{"formula": "α-cristobalite SiO2(101) slab bearing 4.9 single silanols (≡Si-OH) per square nanometer of surface", "case": "band of the O-H stretch of weakly hydrogen-bonded OH bonded to Si (the higher in wavenumber of 2 such; one mode per cell) at the reacting site after the step O-SiMe3* + MoO2Cl2 → O-MoO2Cl* + SiMe3Cl (earlier: SiMe3(NMe2) binds at O-H and loses NMe2 as HNMe2), 1.6 nm² cell", "xc": "DFT-PBEsol", "remark": "not checked against measurements; the product may have lower forms", "infrared intensity I_⊥ (per cell, field perpendicular to the surface plane) [km/mol]": 0.7}